- Re4GdP12 [No. 204]: PBE+U theoretical Eg sampled on the k-grid (possibly larger than the full-zone gap, set to 0 when less than 0.1 eV) 0.00 eV
- Rb2Co3SnF12 [R-3m]: PBE+U theoretical Eg sampled on the k-grid (possibly larger than the full-zone gap, set to 0 when less than 0.1 eV) 1.98 eV
- Co5Ge3C [P63/mcm]: GGA-PBE theoretical Eg sampled on the k-grid (possibly larger than the full-zone gap, set to 0 when less than 0.1 eV) 0.00 eV
- PbMnLa3O8 [No. 63]: r²SCAN theoretical Eg sampled on the k-grid (possibly larger than the full-zone gap, set to 0 when less than 0.1 eV) 1.55 eV
- VRhGe [P21/m]: GGA-PBE theoretical Eg sampled on the k-grid (possibly larger than the full-zone gap, set to 0 when less than 0.1 eV) 0.00 eV
- MgV3Mn4O12 [R-3]: r²SCAN theoretical Eg sampled on the k-grid (possibly larger than the full-zone gap, set to 0 when less than 0.1 eV) 0.00 eV
- FeMg3Ca3P4 [No. 186]: GGA-PBE theoretical Eg sampled on the k-grid (possibly larger than the full-zone gap, set to 0 when less than 0.1 eV) 0.00 eV
- VMnLa2O6 [No. 14]: PBE+U theoretical Eg sampled on the k-grid (possibly larger than the full-zone gap, set to 0 when less than 0.1 eV) 1.23 eV
- Co3Al3Si4 [Im-3m]: GGA-PBE theoretical Eg sampled on the k-grid (possibly larger than the full-zone gap, set to 0 when less than 0.1 eV) 0.00 eV
- NiCoNa2F6 [No. 5]: r²SCAN theoretical Eg sampled on the k-grid (possibly larger than the full-zone gap, set to 0 when less than 0.1 eV) 1.37 eV
- Co2LaBP [No. 63]: GGA-PBE theoretical Eg sampled on the k-grid (possibly larger than the full-zone gap, set to 0 when less than 0.1 eV) 0.00 eV
- Fe2NiK4O6 [No. 12]: r²SCAN theoretical Eg sampled on the k-grid (possibly larger than the full-zone gap, set to 0 when less than 0.1 eV) 1.58 eV
- VCuP2O8 [No. 11]: r²SCAN theoretical Eg sampled on the k-grid (possibly larger than the full-zone gap, set to 0 when less than 0.1 eV) 0.82 eV
- CaB2MnO6 [No. 148]: PBE+U theoretical Eg sampled on the k-grid (possibly larger than the full-zone gap, set to 0 when less than 0.1 eV) 1.81 eV
- Tm2NiAl6Si4 [R-3m]: GGA-PBE (remark: 4f levels left out) theoretical Eg sampled on the k-grid (possibly larger than the full-zone gap, set to 0 when less than 0.1 eV) 0.00 eV
- V5Li4O12 [No. 147]: PBE+U theoretical Eg sampled on the k-grid (possibly larger than the full-zone gap, set to 0 when less than 0.1 eV) 0.00 eV
- FeRe3SmGe2 [No. 58]: GGA-PBE (remark: 4f levels left out) theoretical Eg sampled on the k-grid (possibly larger than the full-zone gap, set to 0 when less than 0.1 eV) 0.00 eV
- Cr8Ba3KAs8 [No. 2]: GGA-PBE theoretical Eg sampled on the k-grid (possibly larger than the full-zone gap, set to 0 when less than 0.1 eV) 0.00 eV
- SnAl2Co2La5 [No. 63]: GGA-PBE theoretical Eg sampled on the k-grid (possibly larger than the full-zone gap, set to 0 when less than 0.1 eV) 0.00 eV
- NiFe3Na4O8 [No. 166]: PBE+U theoretical Eg sampled on the k-grid (possibly larger than the full-zone gap, set to 0 when less than 0.1 eV) 0.00 eV
- MnV8Y3Ge10 [No. 8]: GGA-PBE theoretical Eg sampled on the k-grid (possibly larger than the full-zone gap, set to 0 when less than 0.1 eV) 0.00 eV
- Al2Mn21B6 [No. 225]: GGA-PBE theoretical Eg sampled on the k-grid (possibly larger than the full-zone gap, set to 0 when less than 0.1 eV) 0.00 eV
- CoPtNaF6 [No. 102]: PBE+U theoretical Eg sampled on the k-grid (possibly larger than the full-zone gap, set to 0 when less than 0.1 eV) 0.50 eV
- ilmenite-type TiMnO3: PBE+U theoretical Eg sampled on the k-grid (possibly larger than the full-zone gap, set to 0 when less than 0.1 eV) 2.56 eV